Calculated properties

| crystal | system | theory | remark | a_iso(⁷³Ge) [MHz] | ⁷³Ge dipolar hyperfine constant T (A∥ = a_iso + 2T) [MHz] |
|---|---|---|---|---|---|
| zinc-blende Si0.5Ge0.5 | complex formed by the Si vacancy and a C atom occupying a Si lattice site, an ordered alloy, charge +1, spin 1/2, about Cs symmetry, nucleus: Ge with 3 Si at 2.40 to 2.43 Å, 4.16 Å from the atom with the most spin | HSE06 hybrid DFT | sensitive to the k-mesh; the isotropic part lacks core polarization | -72.9 | -9.41 |